Calculated properties

We ran HSE06-D3(BJ)//r2SCAN+rVV10 on the reaction O-Co(EtCp)* + H2O → O-Co(OH)* + EtCpH (co-reactant's ligand exchange; following O-H* + Co(EtCp)2 → O-Co(EtCp)* + EtCpH; the grafted Co is bonded to one O and one OH of the surface) on SiO2(101) surface (α-cristobalite) bearing 4.9 OH/nm² as single silanols (lateral cell area of 1.63 nm²) (remark: not checked against measurements; its electronic state is in doubt) and found that its ΔE_ads before reaction (negative if bound) is -0.41 eV.